Computed values

## rock-salt magnesia, complex of a vacancy on the Mg sublattice and a vacancy on the O sublattice, charge -1, spin 1/2, about C4v symmetry, nucleus: Mg with 5 O at 2.04 to 2.09 Å, with the most spin
DD-PBE0 on HSE06 geometries results
²⁵Mg quadrupolar coupling constant C_Q: 4.39 MHz
atomic spin population (Voronoi partitioning): 0.179 electrons